Formula & System & Method & Remark & Binding energy E$_{b}$ of the gallium 2p3/2 level with respect to the vacuum level of the surface without adsorbates (calibrated to one measured line) [eV] \\
\hline
bare a-InGaZnO$_{4}$ surface & Ga atom (in C4H10Ga; bonded to 2 C, and to 2 O of the surface) of reacted GaEt3 (split into C4H10Ga (on O) and C2H5 (on Ga)), coverage 0.86 per nm² & HSE06 ΔSCF on r2SCAN+rVV10 geometries & its lab check passed, but had no case like this; one small patch, and a learned potential made the glass; its calibration, in a metal, may not carry over; other products may be lower & 1122.19 \\